Computed values

DFT (r2SCAN) predicts that PbZnSe2 [C2/m] has an E_f of -0.53 eV/atom. vdW-DF2 gives HfSn2 [P6422] (remark: doubtful: it includes the strain energy of another functional's geometry) an E_f of 0.16 eV/atom. SCAN gives ZrW3Si2 [Fmm2] (remark: doubtful: it includes the strain energy of another functional's geometry) an E_f of -0.17 eV/atom. MS-B86bl gives Au2PSe [R-3m] (remark: doubtful: it includes the strain energy of another functional's geometry) an E_f of 0.18 eV/atom. DFT (r2SCAN) gives Cd4SnO5 [I4] an E_f of -1.21 eV/atom. hybrid DFT (HSE06) gives Zr4Nb5 [P-3m1] an E_f of 0.13 eV/atom. DFT (PBEsol) gives PbGeS2 [P4/mmm] an E_f of -0.32 eV/atom. OFR2 gives NiAs-type zirconium monotelluride [P63/mmc] an E_f of -0.95 eV/atom.